First-principles data

BaPbN2C2S2Cl2 in Pm, -1.6% uniaxial strain along [010]; WC; theoretical band gap: 2.71 eV
TiNbN2 in P4/mmm; rev-vdW-DF2; volume: 10.2 Å³/atom
Na3ClI2 in P-3m1, +3% isotropic strain within the (0001) plane; GW (G₀W₀@LDA); theoretical smallest direct gap: 5.327 eV
magnesium cadmium zinc sulfide MgCdZn2S4 in P3m1, -3% uniaxial deformation along [0001]; MACE-MPA-0 (machine-learned potential); volume: 22.1 Å³/atom
magnesium zirconium titanium oxide Mg2ZrTiO6 in P4/mmm, 5 GPa, relaxed from P4/mmm; HSE06 hybrid DFT; theoretical band gap: 2.47 eV
CoSn intermetallic in Pm-3m; DFT-LDA; density of states within about 0.2 eV of the Fermi level: 1.072 states/eV per atom; mean Fermi velocity: 2.404 10⁵ m/s; spin polarisation near the Fermi level: -48.96 %; shear modulus (Hill average): 25.81 GPa; Young's modulus (Hill average): 73.34 GPa; elastic constant C11: 179.9 GPa
PdNi in Imma; DFT (PBEsol); net magnetic moment: 0.55 μB/atom
AuCuSn2 intermetallic in P-3m1, +1.5% isotropic strain within the (0001) plane; DFT (PBEsol); volume: 20.8 Å³/atom
YLuTa2O8 in P2, +2.4% biaxial strain in the (010) plane; HSE06@PBE; theoretical band gap: 5.94 eV
manganese gold phosphide MnAuP in P-62m; DFT-LDA; density of states within about 0.2 eV of the Fermi level: 0.764 states/eV per atom; spin polarisation near the Fermi level: -29.50 %; largest spin moment on one atom: 3.038 μB
gallium vanadium carbide GaVC2 in P3m1; RPBE (remark: doubtful: it includes the strain energy of another functional's geometry); formation energy: 0.39 eV/atom
BN in P-6m2, input structure in space group P-6m2; r2SCAN+rVV10; shear modulus (Hill average): 101.8 GPa; Young's modulus (Hill average): 248.7 GPa; elastic constant C11: 933.6 GPa; elastic constant C12: 208.6 GPa; elastic constant C13: -1.16 GPa; vs experiment: BN (cubic, F-43m): shear modulus = 405 GPa (polycrystal, 298 K); BN (hexagonal, P63/mmc): Young's modulus = 84 GPa (ceramic)